First-principles data

TiPSe in Immm was studied in RPA@r²SCAN (remark: doubtful: it includes the strain energy of another functional's geometry), where its ΔE$_{f}$ equals -1.02 eV atom⁻¹.
Sc2TiNbGe2 in P-4m2 (+1.5% biaxial strain in the (001) plane) was studied in DFT (r2SCAN), where its calculated band-gap energy equals 0.00 eV.
Within rev-vdW-DF2+SOC, CrMn$_{2}$Se$_{4}$ in P-42m (remark: doubtful: the run may have ended in a false, metastable or unconverged electronic or spin state) is found to have a magnetic moment per atom of 1.02 Bohr magnetons per atom.
Experiment gives Al3Ni5 (Cmmm) a density of 6.7 g/cm³. Al$_{3}$Ni$_{5}$ in P3m1 (ferromagnetic) was studied in DFT (PBEsol), where its a equals 2.640 Å, its lattice parameter c equals 15.79 Å, its crystallographic density D$_{x}$ equals 6.524 g/cm³ and its average nearest-neighbor distance equals 2.430 Å.
Within mBEEF, NiPtCo$_{4}$Fe$_{4}$ in Amm2 (-4.5% uniaxial deformation along [001]) is found to have a DOS within ~0.2 eV of E$_{F}$ of 0.667 states/eV per atom, a spin polarization near E$_{F}$ of -64.59 % and a largest on-site spin moment of 2.944 μB.
Within DFT-LDA, IrCa$_{2}$O$_{4}$ in I4/mmm is found to have a DOS within ~0.2 eV of E$_{F}$ of 0.472 states/eV per atom.
Ni$_{7}$Nb$_{2}$ in C2/m (+1.5% [100]/[010] shear strain) was studied in DFT (r2SCAN), where its average nearest-neighbor distance equals 2.375 Å, its minimum first-shell distance around Nb equals 2.616 Å and its maximum first-shell bond length around niobium equals 3.338 Å.
Within DFT (PBEsol), Co$_{6}$TiTa in Pmm2 (under biaxial strain of -2% in the (001) plane) is found to have a magnetic moment per atom of 0.55 Bohr magnetons per atom.
Within DFT (PBEsol), BaSiS$_{3}$ in C2/m (lattice parameters set to BaSiSe$_{3}$ values) is found to have a calculated lowest direct band-gap energy E$_{dir}$ of 3.050 eV.
Mn$_{2}$TaSc$_{2}$ in Cmmm was studied in hybrid DFT (HSE06) (remark: doubtful: it relaxed to a cell whose proportions differ from the given one's by over 8%), where its calculated band-gap energy equals 0.00 eV.
Within DFT (PBEsol), thortveitite-type Mg$_{2}$As$_{2}$O$_{7}$ is found to have a conduction-band effective mass of 0.40 mₑ.
Within DFT (r2SCAN), LuGeNO$_{2}$ in Imma is found to have a direction-averaged hole mass m$_{h}$ (harmonic mean) of 0.730 mₑ.